Calculated properties

Calculations on ZrTi2Fe3 (space group P4/mmm) with LDA yield a density of states within about 0.4 eV of the Fermi energy of 0.647 states/eV per atom. Calculations on Fr₄RbBr₅ (space group Immm, No. 71) with PET-MAD-S 1.6+D3(BJ) (machine-learned potential) (remark: doubtful: it relaxed to a cell whose proportions differ from the given one's by over 8%) yield a cell volume per atom of 47.8 Å³ per atom. Calculations on a substitutional Pd impurity at the Mg site in spinel Mg₂VO₄ (1 of 16 replaced) with PBEsol+U yield a density of states within about 0.4 eV of the Fermi energy of 0.180 states/eV per atom, a DOS spin polarization near EF of 84.16 %, a net magnetic moment of the simulation cell (spin only) of 6 μ_B and a largest atomic spin magnetic moment of 1.246 μ_B. With MACE-MPA-0 (machine-learned potential), we obtain for a neutral vanadium-on-Au antisite defect in VPd₂Au₂ (space group I4/mmm, No. 139) (25-site supercell, all Δμ = 0 relative to the elemental phases) a defect formation energy of 0.30 eV. Calculations on K₄Cu₂PSb (space group Amm2, No. 38) with HSEsol yield a calculated largest Eg near the Fermi energy of 1.782 eV and a calculated energy gap between occupied and unoccupied states of 1.782 eV. With HSE06, we obtain for Mg₂Nb₂O₇ (space group P1̄, No. 2) a calculated largest Eg near the Fermi energy of 5.115 eV and a calculated energy gap between occupied and unoccupied states of 5.115 eV. Calculations on a neutral Se-site vacancy (site 2 of 4) in Cd₇HgS₄Se₄ (space group P1, No. 1) (32-site supercell, all Δμ = 0 relative to the elemental phases) with PBEsol yield a defect formation energy of 2.65 eV. With HSE06, we obtain for the Mg₃Gd(110) surface (space group Fm3̄m, No. 225) (film thickness 7.7 Å) (remark: not the ground state; doubtful) a density of states within about 0.2 eV of the Fermi energy of 0.549 states/eV per atom. With PBEsol+DMFT, we obtain for Re3Fe3Ga2 (space group Pmmm) a calculated band-gap energy of 0.00 eV. Calculations on a neutral Rh-site vacancy (site 1 of 3) in SrLa₂Rh₉ (space group R3̄m, No. 166) (supercell of 36 atoms) with r²SCAN+D3(BJ)-ATM+SOC yield a density of states within about 0.4 eV of the Fermi energy of 0.977 states/eV per atom. Calculations on a neutral Zn-site vacancy (next to 3 S and 1 Se) in Hg₂Zn₂S₃Se (space group Pm, No. 6) (32-site supercell, all Δμ = 0 relative to the elemental phases) with MACE-MPA-0+D3(BJ) (machine-learned potential) yield a defect formation energy of 2.69 eV. Calculations on a neutral Be interstitial in Be₂H₄BNO₃F₂ (space group R3, No. 146) (52-site supercell, all Δμ = 0 relative to the elemental phases) with BEEF-vdW (remark: doubtful: it includes the strain energy of another functional's geometry) yield a defect formation energy of -0.46 eV.